DFT results

| crystal | symmetry | system | theory | calculated smallest direct gap [eV] | measured |
|---|---|---|---|---|---|
| Zn2BeS2Te | Imm2, no. 44 | - | HSE06@PBE | 2.333 | - |
| In4GaP2As3 | Imm2 | - | DFT-r2SCAN | 0.271 | - |
| alpha-quartz germanium dioxide | - | (0001) face, 11.2 Å thick | HSE06@PBE | 5.051 | bulk GeO2 (hexagonal, quartz type, P3121): band gap = 6.6 eV |
| PbNa6O5 | I4mm, no. 107 | - | DFT-HSE06 | 2.499 | - |
| zinc telluride | F-43m, no. 216 | (110) face, 13.0 Å thick | DFT-PBEsol | 1.663 | bulk ZnTe (zincblende, F-43m): band gap = 2.3 eV |
| GaHgScO4 | R3m, no. 160 | (11-20) face, 8.3 Å thick | DFT-HSE06 | 2.950 | - |
| gallium selenide | C2/m, no. 12 | free-standing 2D crystal, 2L | HSE06@PBE | 2.574 | bulk GaSe (phase not stated): smallest direct gap = 2.11 eV (77 K, at zone centre, electroreflectance) |
| zinc-blende MgSe | F-43m | (110) surface, 8.4 Å film | HSE06@PBE | 3.740 | bulk MgSe (zinc blende, F-43m): band gap = 4.05 eV (300 K) |
| Li3N | P6/mmm | - | PBE+D3 | 1.321 | - |
| β-HfNBr | R-3m | sheet, 3 layers | HSEsol | 3.458 | - |
| Al5P2As3 | R3m, no. 160 | (11-20) face, 8.0 Å thick | HSE03 | 1.993 | - |
| AgLiF2 | P6_3/mmc, no. 194 | (11-20) face, 5.9 Å thick | PBE+D4 | 1.969 | - |